{"compound": "otherwise clean GaAs(111)A-2×2", "system": "reaction CH3* → CH3(g) (desorption of a radical) at a surface Ga atom, with a bare neighbouring As atom, 1.66 nm² surface cell", "method": "RPBE//r²SCAN+rVV10", "remark": "not checked against measurements", "desorption energy [eV]": 1.38}